DFT results

With PBEsol, we obtain for W3Ta (space group Pmm2) a bulk modulus B of 286 GPa.
Calculations on Sc4TiVPt6 (space group C2/m) with PBEsol yield a total magnetic moment per atom of 0.24 μB per atom.
With MEAM (force field), we obtain for rock-salt TiC (uniaxially strained by +1.5% along [110]) a lowest zone-centre optic mode frequency (negative when imaginary) of 683.3 cm^-1.
With PBEsol+DMFT, we obtain for PdO2F (space group C2221) (on the lattice of NiO2F) a maximum long-time d-shell magnetic moment in the paramagnetic phase of 0.536 μ_B, a max. d-shell μ_inst of 1.230 μ_B and an effective mass enhancement of 2.529.
With SCAN, we obtain for Heusler YAu2In (space group Fm-3m) (remark: doubtful) a mean magnitude of the group velocity on the Fermi surface of 9.040 10⁵ m/s.
With PET-MAD-S 1.6 (machine-learned potential), we obtain for ZnTl2Cl2 (space group I4/mmm) (remark: doubtful: the cell is unstable against strain in DFT) a C11 of 10.70 GPa, a C12 of 14.76 GPa, a C13 of 5.64 GPa, a C33 of 12.78 GPa and a C44 of -0.67 GPa.
With TASK, we obtain for Na2InSbI6 (space group R3) a hole conductivity effective mass (directional harmonic mean) of 0.369 m0.
Calculations on L12 PdCu3 with PET-OMAD-S (machine-learned potential) yield a lowest zone-centre optic mode frequency (negative when imaginary) of 147.2 cm^-1.
Calculations on RuCuAl2 (space group Fm-3m) with SCAN yield a cell volume per atom of 12.8 Å³/atom.
Calculations on RuGa2 (space group Fddd) (at 3 GPa) with PBEsol yield a lowest zone-centre optic mode frequency (negative when imaginary) of 83.45 cm^-1.
Calculations on HfCuSi2 (space group P4/nmm) with PBEsol yield a formation energy of -0.55 eV atom⁻¹.
Calculations on LaZnSi3 (space group I-4m2) with BEEF-vdW yield a formation energy of -0.23 eV atom⁻¹.
With LDA, we obtain for RuPd (space group P-3m1) a cell volume per atom of 13.7 Å³/atom.
Calculations on PdNiIn (space group P4/nmm) with HSE06 yield a lowest zone-centre optic mode frequency (negative when imaginary) of 61.19 cm^-1.
Experiment gives unstrained Cu2O (cuprite, Pn-3m) a band gap of 2.06 eV. With r2SCAN, we obtain for Cu2O (space group Pn-3m) (+2.25% uniaxial strain along [111], other dimensions held) a calculated band gap Eg of 0.72 eV.
Calculations on CsBrI2 (space group R-3m) with OFR2 (remark: doubtful) yield a hole conductivity effective mass (directional harmonic mean) of 1.575 m0.
Calculations on Na2CdSiSe2Te2 (space group C2) with PBEsol yield a bulk modulus B of 27 GPa.
Calculations on Cs4TlCl5 (space group I4) (+1.2% uniaxial strain along [100]) with N12-SX yield a calculated direct gap Eg,dir of 5.288 eV.
Calculations on GaAl5P6 (space group P-4m2) (under 2 GPa) with r²SCAN-L yield a cell volume per atom of 19.9 Å³/atom.
With r²SCAN0+SOC, we obtain for SnGeS2 (space group Pm) a calculated direct gap Eg,dir of 1.794 eV.
With PBEsol, we obtain for LaNi2Ga2 (space group I4/mmm) (fixed LaAg2Ga2 cell) a calculated band gap Eg of 0.00 eV.
Calculations on MoN2 (space group P-6m2) (ε_biax = +2.25% in the (0001) plane) with r2SCAN yield a lattice parameter along the a axis of 2.975 Å, a lattice parameter c of 3.849 Å, a theoretical density of 6.977 g/cm³, a ⟨dNN⟩ of 1.637 Å, a min. N–1NN distance of 1.400 Å and a longest center-to-vertex distance in the N coordination polyhedron of 1.400 Å.
Calculations on In3P2As (space group P63mc) with PBEsol (remark: doubtful: the gap is so narrow that the bands may be inverted) yield a hole conductivity effective mass (directional harmonic mean) of 0.060 m0.
Calculations on BaSrHgAs2 (space group Cmc2_1) with r2SCAN yield a lowest zone-centre optic mode frequency (negative when imaginary) of 43.53 cm^-1.